TaRh2Ga in P4/mmm by PET-OMat-S (machine-learned potential) -> lowest zone-center optical phonon frequency (negative if imaginary) 112.2 cm⁻¹
RhAl3 in Pnma by PBEsol -> mean atomic volume 15.6 Å3/atom
MgScZnIn in F-43m by LDA -> near-Fermi-level density of states (DOS, window half-width ≈ 0.2 eV) 0.368 states/eV per atom, average Fermi velocity 5.206 10⁵ m/s
Ba2TiO4 in P21/c, In_Ti, 1 in every 4 substituted by LDA+U -> net spin magnetization integrated over the cell 1 μ_B, highest spin moment of any atom 0.537 μ_B
CaHfO3 (0001) surface in R-3, film thickness 10.1 Å by OFR2 (remark: doubtful: it includes the strain energy of another functional's geometry) -> surface energy 0.97 J m⁻²
CuP4, (010) film, approximately 7 Å thick, with As on the outermost P sites by LDA -> calculated band gap 0.00 eV
Mg3Zr in P63/mmc, V_Zr (q = 0), Zr-rich case, periodic cell with 24 atoms by rSCAN (remark: doubtful: it includes the strain energy of another functional's geometry) -> ΔE_f 1.01 eV
cubic Cs2NaAlF6 (110) surface in Fm-3m, film thickness 6.1 Å by PBEsol -> CBM depth below vacuum 1.64 eV
Ru2Co2Cu4Al7Cd in I4mm, close pair by OFR2 -> near-Fermi-level density of states (DOS, window half-width ≈ 0.4 eV) 0.330 states/eV per atom
Ir2CoAl4 (0001) surface in R-3m, film thickness 6.6 Å by HSE06 -> near-Fermi-level density of states (DOS, window half-width ≈ 0.2 eV) 0.461 states/eV per atom
VMo3Ge5Si3 in Pm, Sb_Ge (site 1 of 5), 1 in every 10 substituted by rev-vdW-DF2 (remark: doubtful: it includes the strain energy of another functional's geometry) -> substitutional energy 0.65 eV
ordered Cs0.5Rb0.5LiMoO4 in P3 by TASK (remark: doubtful) -> electron band mass 6.51 m_e
FeCo2Ni2 in R3m, (11-20) surface, 4.9 Å film by LDA (remark: doubtful: it includes the strain energy of another functional's geometry) -> surface energy 3.28 J m⁻²
Ag4Cu3Al (11-20) surface in R3m, film thickness 5.6 Å by SG4 (remark: doubtful: it includes the strain energy of another functional's geometry) -> surface energy 1.29 J m⁻²
P4N3Cl11 in R3, O substituting for N, 1 in 6 by r²SCAN+rVV10 (remark: doubtful: it includes the strain energy of another functional's geometry) -> substitutional energy -0.84 eV
Mn2AlSi (100) surface in I4/mmm, film thickness 3.7 Å by HISS -> magnetic moment 1.94 μB/atom